- Ta2N (space group P-3m1, #164), self-supporting film (orientation (0001), thickness 2.45 nm), 15 atomic layers, both faces Ta-terminated and cut 1.26 Å above the next N layer: PBEsol on rescaled r2SCAN geometries (remark: this method missed its lab check on elements' work functions) WF 5.00 eV
- OsAl (space group Pm-3m), Ni migration by the vacancy mechanism, on Os's site, paired with a vacancy of Os: r2SCAN Bader charge on Ni at the saddle point -0.90 e, local magnetic moment on Ni in the transition state 0 Bohr magnetons, saddle-point relaxation volume -0.2 Å^3, d_min(Ni-Al) at the TS 2.58 Å, d_min(Ni-Os) at the TS 2.89 Å
- gaseous SeMe(iPr), name: isopropyl(methyl)selenium: binary-encounter-Bethe (BEB) theory on Hartree-Fock orbitals with an ωB97M-V threshold (remark: this method missed its lab check) maximum total EI cross section 15.5 Å²
- HfC (space group Fm-3m, #225), vacancy-assisted In migration, on Hf's site, paired with a vacancy of Hf: RPBE on r2SCAN geometries (remark: the same calculation in r2SCAN missed its lab check; a lower resting form isn't counted; a lower path may be missing) extrinsic diffusion activation energy (fixed vacancy concentration) 3.18 eV
- the aqueous equilibrium [Zn(H2O)6]²⁺ + C5H10NO2S⁻ ⇌ [Zn(C5H10NO2S)(H2O)3]⁺ + 3 H2O, ligand, in any protonation state: L-methioninate: PBE0-D3(BJ)/SMD//B3LYP-D4 with no outer waters (remark: the same calculation in ωB97M-V/SMD missed its lab check; the method's mean absolute error on like measurements is 10.0 log units) common logarithm of the equilibrium binding constant at 25 °C 16.1
- W (space group Im-3m), ordered alloy with As on 1 of 16 W sites, neutral W15As cell of symmetry Pm-3m, in tension along [100], other stresses relaxed: RPBE σ_true (tension, ε = 1%) 3.08 GPa, σ_true (tension, ε = 2.5%) 7.32 GPa, σ_true (tension, ε = 5%) 13.0 GPa, σ_true (tension, ε = 7.5%) 17.2 GPa, σ_true (tension, ε = 10%) 19.9 GPa, σ_true (tension, ε = 12.5%) 21.5 GPa
- alpha-quartz SiO2 (space group P3221), N on O's site next to S on O's site, charge 0, spin 1/2, about C1 symmetry, nucleus: N with 2 Si at 1.68 to 1.69 Å, part of the defect and with the most spin: DD-PBE0 on HSE06 geometries ¹⁴N isotropic hyperfine coupling constant 26.3 MHz, dipolar hyperfine coupling T of ¹⁴N (A∥ = A_iso + 2T) 38.1 MHz, ¹⁴N NQCC 5.31 MHz, net spin within the atom's Voronoi cell 0.812 electrons
- amorphous indium zinc oxide with an atomic In:Zn ratio of 1:2, Zn atom (bonded to 4 O; 3.40 Å from the defect) at interstitial H (charge +1; as a hydroxyl; nearest metals Zn at 2.5 Å, In at 2.6 Å, Zn at 2.6 Å, Zn at 2.6 Å and In at 3.0 Å): HSE06 on r2SCAN geometries (remark: such values missed their lab check; a learned potential made the glass; includes a lasting rearrangement of the glass) ⁶⁷Zn quadrupole coupling constant (C_Q) 19.5 MHz
- Y_i in amorphous Ru50Zr50, relaxed from the largest voids, mean over sites: PBEsol on r2SCAN geometries (remark: not checked against measurements; a learned potential made the glass) E_sol (ref. bulk Y) 0.63 eV, E_sol at the TS of the minimum-barrier hop (vs. bulk Y) 2.24 eV
- orthorhombic antipolar Hf0.5Zr0.5O2 (space group No. 61, Pbca) containing aluminum on 12.5% of its cation sites and charge-balancing oxygen vacancies on 3.12% of its O sites, clamped to the polar phase's (111) plane at 0% biaxial strain, in its own lowest orientation, one quasi-random Hf14Zr14Al4O62 cell: r2SCAN+rVV10 average Bader charge of Al 2.59 e, average Bader charge of Hf 2.72 e, average Bader charge of Zr 2.68 e, average Bader charge of O -1.39 e
- interstitial hydrogen near the interface between SiO2 and Si(001), 0.6 Å into the amorphous SiO2 from interface 1, bonded to 2 Si at charge +1, bonded to 1 Si at charge -1: HSE06 (remark: one site in one model) net magnetic moment (spin only) in charge state -1 0.00 Bohr magnetons, distance from the H atom to its nearest bonded neighbor, Si, in the -1 charge state 1.487 Å, intrinsic atomic orbital (IAO) partial charge of H in charge state -1 -0.12 e
- near-interface Ga_As in an Al2O3/GaAs(001) stack with an As-terminated GaAs surface, 1.5 Å into the GaAs from interface 2, the lower As-terminated (001) face of GaAs against Al2O3, at a site bonded to 1 Al + 1 As + 2 Ga: HISS (remark: one site in one model; includes a wider rearrangement of the stack; not converged with the cell's size; the same calculation in HSE06 missed its lab check) (+2/0) charge transition level above the VBM of GaAs 0.51 eV
- amorphous Ga2O3, reaction Ga-O + H2S → Ga-SH + H-O of one molecule with one Ga-O bond, at one 1.88 Å bond picked as typical, with the attacked Ga bonded to 4 O, and the leaving O to 3 Ga at angles of 123° and 136° to the bond: r2SCAN on r2SCAN+rVV10 geometries (remark: the same calculation in r2SCAN+rVV10 missed its lab check on reaction energies; a learned potential made the glass; other bonds change too; the search is unsure in glasses with a metal; the molecule falls apart with no barrier; includes a lasting rearrangement of the glass) overall reaction energy from the free gas molecule and guest-free glass to the product (negative if downhill) 2.48 eV
- cubic Y2O3 (space group Ia-3, #206), pair made of a Zr atom occupying an Y lattice site and H in an interstitial position, charge 0, C1 symmetry, local vibrational mode: the highest of 3: RPBE at r2SCAN's lattice harmonic vibrational frequency 1141 cm-1
- first transition state in the aqueous cleavage of the Ge-Ge bond of Ge(GeH3)(OH)2-GeH3 (a cluster model of germanium) by HF, 2 further explicit waters, etchant at 1 mol/L, direct path with no adduct; at this point: Ge-F forms, Ge-Ge breaks and 2 H transfers: B3LYP-D4/C-PCM Ge-Ge bond distance (bond to the leaving group) 3.768 Å, imag. freq. (abs. value) 42 cm-1, interatomic distance r(Ge-F) for the developing bond 1.801 Å, ∠(forming bond, bond to LG) 159 deg
- amorphous indium gallium oxide with an atomic In:Ga ratio of 2:1, O atom (neighbours Ga at 1.84 Å (which has 4 O), In at 2.12 Å (6 O), In at 2.15 Å (5 O); 3.04 Å from the defect) at interstitial H (charge -1; as H on metal; nearest metals In at 1.7 Å, In at 2.7 Å, In at 2.9 Å, In at 3.3 Å and In at 3.4 Å): HSE06 ΔSCF on r2SCAN geometries (remark: not checked against measurements; a learned potential made the glass; usually not the lowest form at this charge; includes a lasting rearrangement of the glass; without the cell's charged background, about 0.2 eV higher per unit of positive charge) O 1s binding energy relative to the average for oxygen in the defect-free film -0.05 eV